DFT results

When IrNiSi$_4$ (R$\bar{3}$m) is calculated with HSE06 hybrid DFT, the formation energy is -0.49 eV atom⁻¹.
We ran r2SCAN meta-GGA on BaCaBiPO$_6$ (R3) and found that its formation energy is -2.26 eV atom⁻¹.
When BeZnGeTe$_4$ (I$\bar{4}$) is calculated with DFT (PBEsol), the formation energy is -0.19 eV atom⁻¹.
When In$_2$Ga$_2$PNAs$_2$ (Pm) is calculated with MS2 (remark: doubtful: it includes the strain energy of another functional's geometry), the formation energy is -0.16 eV atom⁻¹.
When Mg$_2$Zn$_3$S$_3$Te$_2$ (R3m) is calculated with OFR2 (remark: doubtful: it includes the strain energy of another functional's geometry), the formation energy is -0.86 eV atom⁻¹.
We ran LAK on As$_2$S$_2$Te (R3m) (remark: doubtful: it includes the strain energy of another functional's geometry) and found that its formation energy is 0.06 eV atom⁻¹.
When Cs$_2$K$_2$Na$_3$LiTe$_4$ (Fmm2) is calculated with vdW-DF2, the formation energy is -1.12 eV atom⁻¹.
We ran OFR2 on In$_2$GaAl$_2$N$_5$ (I$\bar{4}$m2) and found that its formation energy is -0.76 eV atom⁻¹.
We ran DFT-LDA on AlBiO$_3$ (C2/m) and found that its formation energy is -2.25 eV atom⁻¹.
We ran DFT (PBEsol) on Cu$_2$CoSiSe$_2$Te$_2$ (C2) (remark: not the ground state) and found that its formation energy is -0.07 eV atom⁻¹.
We ran r2SCAN+D3(BJ)-ATM on Li6PO5I (F-43m) and found that its formation energy is -2.31 eV atom⁻¹.
When MgCa$_3$O$_4$ (P$\bar{4}$3m) is calculated with GAM, the formation energy is -2.34 eV atom⁻¹.
When thallium bismuth telluride (R3m) is calculated with DFT-LDA, the formation energy is -0.24 eV atom⁻¹.
When Na$_6$Ga$_2$As$_3$P (Cm) is calculated with r2SCAN+D4, the formation energy is -0.54 eV atom⁻¹.
We ran r2SCAN meta-GGA on Ta$_3$Cu$_2$Al$_3$ (P3m1) and found that its formation energy is -0.03 eV atom⁻¹.
When CsTlSe (C2/m) is calculated with r2SCAN+D4 (remark: doubtful: it includes the strain energy of another functional's geometry), the formation energy is -0.90 eV atom⁻¹.
When GaIn4As3Bi2 (R3m) is calculated with DFT (PBEsol), the formation energy is -0.07 eV atom⁻¹.
We ran N12 on HfSi$_6$C$_2$Ge$_5$ (R3m) and found that its formation energy is 0.21 eV atom⁻¹.
We ran DFT (PBEsol) on GaB3N4 (Pm) and found that its formation energy is -0.82 eV atom⁻¹.
We ran SevenNet-l3i5 (machine-learned potential) on Ga4Sn3GeSe4 (Cm) (remark: doubtful: it includes the strain energy of another functional's geometry) and found that its formation energy is -0.31 eV atom⁻¹.
When VNbSiGe (Pmm2) is calculated with r2SCAN-L, the formation energy is -0.17 eV atom⁻¹.
We ran HSE06 hybrid DFT on Ru$_6$Ge$_2$Si (P$\bar{6}$) and found that its formation energy is -0.20 eV atom⁻¹.
When Y$_3$LuO$_8$ (Cm) is calculated with r2SCAN+D3(BJ)-ATM (remark: doubtful: it includes the strain energy of another functional's geometry), the formation energy is -3.27 eV atom⁻¹.
We ran r2SCAN+D3(BJ)-ATM on InGaB3As5 (Cm) and found that its formation energy is -0.02 eV atom⁻¹.
We ran HSE06 hybrid DFT on Pb$_3$Ge$_2$Si (P3m1) (remark: doubtful: it includes the strain energy of another functional's geometry) and found that its formation energy is 0.33 eV atom⁻¹.
We ran DFT-LDA on CsRbCdZrO$_4$ (I$\bar{4}$) and found that its formation energy is -2.23 eV atom⁻¹.
When ZrPd$_6$In (P4/mmm) is calculated with SCAN (remark: doubtful: it includes the strain energy of another functional's geometry), the formation energy is -0.73 eV atom⁻¹.
We ran DFT (PBEsol) on MgZrMn$_4$ (F$\bar{4}$3m) and found that its formation energy is -0.05 eV atom⁻¹.
When TiNiPt$_3$ (Cm) is calculated with SevenNet-l3i5 (machine-learned potential), the formation energy is -0.67 eV atom⁻¹.
When HfNi$_2$P$_2$ (P$\bar{3}$m1) is calculated with r2SCAN meta-GGA, the formation energy is -0.94 eV atom⁻¹.
We ran PET-MAD-S 1.6 (machine-learned potential) on Al$_5$N$_2$As$_3$ (R3m) and found that its formation energy is -0.56 eV atom⁻¹.
We ran HSE06 hybrid DFT on Ta$_2$Pd$_3$Ru$_3$Si$_4$ (I4/mmm) and found that its formation energy is -0.49 eV atom⁻¹.